Within PBEsol+D3(BJ), ordered Cd0.5Zn0.5Te in R3m, #160 (strained +4.5% in shear between [1-100] and [0001]) is found to have a theoretical minimum vertical band gap of 0.779 eV. MgCd2ZnS4 in Pm was studied in TPSS (remark: doubtful: it includes the strain energy of another functional's geometry), where its enthalpy of formation equals -0.87 eV atom⁻¹.